Simulation summary

With OFR2, we obtain for magnesium replacing indium (MgIn) in NaCl-type InP (on 1 of 16 sublattice sites) (remark: doubtful: it includes the strain energy of another functional's geometry) a substitutional energy of -0.47 eV.

With vdW-DF-cx, we obtain for cadmium replacing silver (CdAg) (next to 12 Ag) in NiAg7 [Fm-3m] (on 1 of 28 sublattice sites) (remark: doubtful: it includes the strain energy of another functional's geometry) a substitutional energy of -0.20 eV.

Calculations on phosphorus replacing antimony (PSb) (next to 3 Ga and 1 In) in InGa5Sb6 [P2] (on 1 of 12 sublattice sites) with HSE06 (remark: doubtful: it includes the strain energy of another functional's geometry) yield a substitutional energy of -0.08 eV.

With PBEsol, we obtain for arsenic replacing silicon (AsSi) (site 4 of 7) in ordered Sn0.125Si0.875 [Pmm2] (on 1 of 28 sublattice sites) a substitutional energy of 0.39 eV.